Relaxed structures from a DFT study of Si on Ge's site next to a vacancy of O in GeO2 (P42/mnm)

They can include metastable forms, forms that only their symmetry keeps from distorting, and reference structures, such as a clean host or a free molecule. Many lattices were held, and may come from another functional. Learned potentials proposed many of the starting structures, and made any amorphous part.

A supercell with the defect (27 Ge, 55 O and 1 Si atoms), relaxed in r2SCAN:
83
Lattice="-4.4116 0 8.6103 -8.8233 -4.4116 0 4.4116 -8.8233 -2.8701" pbc="T T T"
O -5.258 -12.37 -1.453
Ge -2.216 -11.038 -1.391
O -3.555 -9.685 -1.426
O 0.853 -9.678 -1.418
O -0.841 -7.959 -1.414
Ge -2.205 -6.622 -1.429
Ge 2.21 -6.635 -1.441
O 0.868 -5.294 -1.436
O -5.756 -10.171 -0.012
O -1.345 -10.158 0.033
Ge -4.401 -8.818 0.007
Ge -0.013 -8.839 0.041
O -7.489 -7.452 -0.019
O -3.024 -7.499 0.022
O 1.342 -7.484 0.021
O -1.331 -5.782 0.015
O -5.795 -5.732 -0.019
Ge -4.394 -4.382 -0.008
Ge 0.004 -4.412 -0.007
O -3.04 -3.04 -0.045
O -1.342 -1.326 -0.027
O -5.298 -12.391 1.424
Ge -6.586 -11.007 1.419
O -5.279 -7.948 1.425
Ge -6.622 -6.597 1.423
Ge -2.203 -6.612 1.449
O -7.976 -5.26 1.416
O -3.556 -5.258 1.429
O 0.865 -5.264 1.431
O -5.262 -3.543 1.438
O -0.852 -3.547 1.427
Ge -2.208 -2.198 1.402
O -3.574 -9.659 1.462
O -0.831 -8.023 1.569
O -7.455 -11.864 2.873
O -5.771 -10.161 2.874
Ge -8.812 -8.808 2.865
Ge -4.433 -8.796 2.875
Si 0.188 -8.638 2.869
O -7.464 -7.475 2.857
O -3.078 -7.451 2.868
O -5.769 -5.749 2.867
O -1.344 -5.745 2.866
Ge -8.815 -4.395 2.864
Ge -4.412 -4.408 2.872
O -7.456 -3.052 2.92
O -3.07 -3.046 2.869
O -1.38 -1.33 2.866
O -0.827 -8.016 4.172
Ge -6.588 -11.003 4.336
O -7.961 -9.681 4.302
O -3.578 -9.66 4.292
O -9.668 -7.963 4.301
O -5.278 -7.953 4.316
Ge -6.628 -6.61 4.304
Ge -2.196 -6.621 4.288
O -8 -5.307 4.286
O -3.547 -5.285 4.301
O -5.238 -3.561 4.325
Ge -2.209 -2.212 4.299
Ge -6.585 -2.175 4.434
O -3.615 -0.838 4.435
O -7.485 -11.888 5.733
Ge -8.818 -8.826 5.741
Ge -0.009 -8.831 5.699
O -7.469 -7.484 5.746
O -3.029 -7.498 5.725
O -10.179 -5.769 5.734
O -5.77 -5.764 5.744
O -1.33 -5.784 5.723
Ge -8.848 -4.447 5.737
Ge -4.396 -4.436 5.738
O -7.554 -3.16 5.742
O -3.031 -3.094 5.736
O -5.764 -10.167 5.77
Ge -4.408 -8.821 5.754
O -3.616 -0.834 7.04
Ge -6.584 -2.168 7.052
O -9.668 -7.965 7.18
Ge -11.033 -6.62 7.162
O -7.991 -5.307 7.194
O -9.708 -3.564 7.18
O -5.243 -3.572 7.158

A supercell with the defect (27 Ge, 55 O and 1 Si atoms), relaxed in HSE06:
83
Lattice="-4.4116 0 8.6103 -8.8233 -4.4116 0 4.4116 -8.8233 -2.8701" pbc="T T T"
O -5.255 -12.372 -1.453
Ge -2.214 -11.037 -1.39
O -3.557 -9.682 -1.426
O 0.85 -9.675 -1.419
O -0.838 -7.96 -1.413
Ge -2.206 -6.62 -1.428
Ge 2.21 -6.635 -1.442
O 0.865 -5.293 -1.437
O -5.76 -10.172 -0.013
O -1.347 -10.16 0.035
Ge -4.402 -8.818 0.006
Ge -0.013 -8.839 0.042
O -7.485 -7.451 -0.021
O -3.023 -7.494 0.023
O 1.346 -7.482 0.019
O -1.337 -5.782 0.016
O -5.797 -5.738 -0.019
Ge -4.394 -4.382 -0.007
Ge 0.003 -4.412 -0.006
O -3.038 -3.038 -0.042
O -1.345 -1.327 -0.029
O -5.296 -12.393 1.422
Ge -6.585 -11.007 1.417
O -5.276 -7.949 1.426
Ge -6.622 -6.597 1.422
Ge -2.204 -6.611 1.45
O -7.979 -5.258 1.415
O -3.561 -5.256 1.43
O 0.861 -5.263 1.43
O -5.259 -3.544 1.438
O -0.848 -3.548 1.426
Ge -2.206 -2.194 1.403
O -3.578 -9.656 1.46
O -0.824 -8.02 1.567
O -7.45 -11.862 2.872
O -5.774 -10.164 2.873
Ge -8.812 -8.807 2.864
Ge -4.432 -8.797 2.876
Si 0.191 -8.635 2.869
O -7.463 -7.472 2.857
O -3.073 -7.45 2.869
O -5.773 -5.751 2.867
O -1.348 -5.746 2.865
Ge -8.814 -4.395 2.863
Ge -4.413 -4.408 2.872
O -7.454 -3.05 2.917
O -3.066 -3.044 2.869
O -1.382 -1.334 2.866
O -0.821 -8.013 4.174
Ge -6.587 -11.003 4.337
O -7.964 -9.679 4.301
O -3.582 -9.656 4.294
O -9.664 -7.965 4.301
O -5.276 -7.954 4.315
Ge -6.629 -6.61 4.303
Ge -2.197 -6.617 4.288
O -8.003 -5.304 4.285
O -3.551 -5.282 4.302
O -5.234 -3.563 4.325
Ge -2.208 -2.213 4.299
Ge -6.588 -2.177 4.434
O -3.614 -0.833 4.433
O -7.482 -11.884 5.734
Ge -8.816 -8.827 5.74
Ge -0.01 -8.83 5.698
O -7.467 -7.481 5.746
O -3.027 -7.494 5.724
O -10.181 -5.771 5.734
O -5.774 -5.766 5.744
O -1.334 -5.785 5.723
Ge -8.849 -4.446 5.737
Ge -4.397 -4.436 5.739
O -7.558 -3.16 5.742
O -3.028 -3.09 5.735
O -5.767 -10.168 5.77
Ge -4.409 -8.819 5.754
O -3.616 -0.829 7.042
Ge -6.589 -2.171 7.055
O -9.663 -7.968 7.179
Ge -11.031 -6.623 7.161
O -7.995 -5.304 7.195
O -9.705 -3.565 7.183
O -5.239 -3.575 7.158

A supercell with the defect (27 Ge, 55 O and 1 Si atoms), relaxed in PBEsol:
83
Lattice="-4.4116 0 8.6103 -8.8233 -4.4116 0 4.4116 -8.8233 -2.8701" pbc="T T T"
O -5.251 -12.364 -1.451
Ge -2.216 -11.04 -1.393
O -3.56 -9.689 -1.428
O 0.847 -9.681 -1.419
O -0.836 -7.953 -1.415
Ge -2.205 -6.62 -1.429
Ge 2.209 -6.636 -1.44
O 0.862 -5.298 -1.435
O -5.762 -10.167 -0.011
O -1.35 -10.154 0.029
Ge -4.401 -8.819 0.005
Ge -0.014 -8.839 0.04
O -7.485 -7.455 -0.018
O -3.019 -7.502 0.021
O 1.344 -7.489 0.022
O -1.334 -5.778 0.015
O -5.8 -5.726 -0.02
Ge -4.392 -4.38 -0.008
Ge 0.004 -4.411 -0.005
O -3.034 -3.04 -0.046
O -1.347 -1.321 -0.023
O -5.293 -12.387 1.426
Ge -6.588 -11.009 1.42
O -5.274 -7.944 1.424
Ge -6.621 -6.595 1.423
Ge -2.203 -6.613 1.449
O -7.98 -5.262 1.417
O -3.56 -5.26 1.428
O 0.859 -5.269 1.431
O -5.257 -3.539 1.437
O -0.848 -3.542 1.427
Ge -2.207 -2.195 1.405
O -3.574 -9.661 1.462
O -0.837 -8.027 1.568
O -7.454 -11.872 2.873
O -5.775 -10.158 2.873
Ge -8.812 -8.807 2.864
Ge -4.434 -8.795 2.875
Si 0.177 -8.65 2.869
O -7.458 -7.479 2.857
O -3.078 -7.451 2.868
O -5.773 -5.744 2.868
O -1.349 -5.741 2.866
Ge -8.812 -4.392 2.865
Ge -4.411 -4.408 2.871
O -7.45 -3.053 2.922
O -3.066 -3.049 2.867
O -1.386 -1.323 2.868
O -0.831 -8.018 4.173
Ge -6.589 -11.004 4.334
O -7.967 -9.686 4.3
O -3.58 -9.662 4.291
O -9.663 -7.957 4.3
O -5.275 -7.949 4.317
Ge -6.629 -6.61 4.304
Ge -2.195 -6.62 4.289
O -8.005 -5.31 4.286
O -3.553 -5.288 4.301
O -5.229 -3.551 4.325
Ge -2.21 -2.211 4.299
Ge -6.58 -2.17 4.429
O -3.626 -0.85 4.435
O -7.482 -11.892 5.731
Ge -8.818 -8.826 5.74
Ge -0.009 -8.83 5.7
O -7.465 -7.487 5.746
O -3.024 -7.502 5.725
O -10.185 -5.764 5.735
O -5.775 -5.758 5.744
O -1.335 -5.78 5.724
Ge -8.846 -4.444 5.737
Ge -4.395 -4.436 5.738
O -7.542 -3.157 5.743
O -3.022 -3.102 5.736
O -5.768 -10.165 5.769
Ge -4.409 -8.82 5.754
O -3.626 -0.846 7.041
Ge -6.582 -2.165 7.06
O -9.662 -7.96 7.18
Ge -11.032 -6.621 7.162
O -7.995 -5.309 7.195
O -9.703 -3.559 7.18
O -5.237 -3.563 7.157

A supercell with the defect (27 Ge, 55 O and 1 Si atoms), relaxed in RPBE:
83
Lattice="-4.4116 0 8.6103 -8.8233 -4.4116 0 4.4116 -8.8233 -2.8701" pbc="T T T"
O -5.252 -12.36 -1.452
Ge -2.22 -11.044 -1.388
O -3.559 -9.695 -1.428
O 0.847 -9.686 -1.418
O -0.836 -7.95 -1.415
Ge -2.204 -6.62 -1.43
Ge 2.208 -6.637 -1.44
O 0.863 -5.302 -1.435
O -3.031 -3.041 -0.052
O -5.761 -10.165 -0.01
O -1.35 -10.15 0.033
Ge -4.4 -8.821 0.006
Ge -0.014 -8.838 0.042
O -7.485 -7.457 -0.019
O -3.019 -7.507 0.021
O 1.341 -7.494 0.024
O -1.33 -5.776 0.016
O -5.8 -5.717 -0.021
Ge -4.386 -4.374 -0.009
Ge 0.004 -4.409 -0.006
O -1.346 -1.316 -0.027
O -5.295 -12.384 1.427
Ge -6.591 -11.011 1.422
O -5.275 -7.941 1.423
Ge -6.619 -6.593 1.421
Ge -2.203 -6.614 1.449
O -7.98 -5.266 1.417
O -3.558 -5.263 1.427
O 0.86 -5.273 1.431
O -5.257 -3.534 1.436
O -0.848 -3.537 1.427
Ge -2.209 -2.197 1.401
O -3.569 -9.665 1.465
O -0.846 -8.034 1.574
O -7.464 -11.882 2.873
O -5.776 -10.157 2.874
Ge -8.812 -8.806 2.864
Ge -4.435 -8.796 2.875
Si 0.169 -8.659 2.869
O -7.457 -7.483 2.856
O -3.084 -7.452 2.868
O -5.771 -5.738 2.869
O -1.346 -5.739 2.866
Ge -8.809 -4.388 2.866
Ge -4.411 -4.406 2.872
O -7.448 -3.056 2.929
O -3.066 -3.052 2.867
O -1.388 -1.315 2.865
O -0.841 -8.027 4.167
Ge -6.591 -11.006 4.334
O -7.966 -9.69 4.301
O -3.574 -9.666 4.289
O -9.662 -7.952 4.299
O -5.276 -7.948 4.318
Ge -6.628 -6.609 4.304
Ge -2.196 -6.622 4.288
O -8.005 -5.315 4.287
O -3.552 -5.291 4.301
O -5.228 -3.541 4.327
Ge -2.209 -2.208 4.298
Ge -6.562 -2.152 4.446
O -3.636 -0.861 4.44
O -7.486 -11.898 5.73
Ge -8.818 -8.826 5.74
Ge -0.009 -8.831 5.698
O -7.464 -7.492 5.746
O -3.025 -7.507 5.725
O -10.184 -5.757 5.734
O -5.774 -5.752 5.743
O -1.332 -5.78 5.723
Ge -8.841 -4.44 5.737
Ge -4.393 -4.434 5.738
O -7.535 -3.156 5.743
O -3.017 -3.109 5.735
O -5.769 -10.164 5.771
Ge -4.41 -8.824 5.754
Ge -6.564 -2.147 7.043
O -3.637 -0.858 7.034
O -9.662 -7.957 7.181
Ge -11.031 -6.619 7.161
O -7.993 -5.313 7.194
O -9.703 -3.555 7.178
O -5.236 -3.555 7.155
